{"formula": "monoclinic La3Al11", "sg": "C2/m, no. 12", "case": "neutral aluminum vacancy defect (VAl) (12-fold site), 28-atom cell", "xc": "DFT (r2SCAN)", "mean outward shift of the defect site's first shell of neighbours [Å]": 0.003, "largest shift of a host atom [Å]": 0.082}
{"formula": "HfZrSe4", "case": "neutral Zr vacancy in a sheet, 24-atom cell", "xc": "DFT (r2SCAN)", "remark": "doubtful: the cell's symmetry or starting geometry may have kept it from a lower structure", "mean outward shift of the defect site's first shell of neighbours [Å]": -0.065, "largest shift of a host atom [Å]": 0.201}
{"formula": "cubic Al3GaN4", "sg": "Pm-3m, no. 221", "case": "neutral nitrogen vacancy defect (VN) (next to 4 Al and 2 Ga), 32-atom cell", "xc": "DFT-PBEsol", "mean outward shift of the defect site's first shell of neighbours [Å]": 0.004, "largest shift of a host atom [Å]": 0.155}
{"formula": "Heusler TiFe2Sn", "sg": "Fm-3m", "case": "neutral Ti vacancy, 32-atom cell", "xc": "DFT-PBE", "mean outward shift of the defect site's first shell of neighbours [Å]": 0.008, "largest shift of a host atom [Å]": 0.038}